Computed values

orthorhombic IrNi₅Cu₂Al₈ (Cmmm), +1% (001) biaxial strain / SevenNet-l3i5 (machine-learned potential) / E(ε) − E(0) 1.755 meV/atom / mean in-plane stress σ∥ (positive = tensile) 2.169 GPa